Simulation summary

an O vacancy with added N near the interface of amorphous SiO2 on amorphous InGaZnO4, 0.7 Å into the amorphous InGaZnO4 from interface 2 by HSE06 (remark: one site in one model; a metastable level; the glass itself may hold the carrier; this method missed its lab check) => (+1/0) charge transition level above the a-InGaZnO4 VBM 1.98 eV, (0/-1) charge transition level above the a-InGaZnO4 VBM 1.85 eV
V_O with added N near the a-Al2O3/a-InGaZnO4 interface, d_int = 1.5 Å (in a-InGaZnO4, from interface #1) by HISS (remark: one site in one model; a metastable level in HSE06; the glass itself may hold the carrier; the same calculation in HSE06 missed its lab check) => (+1/0) charge transition level above the a-InGaZnO4 VBM 2.87 eV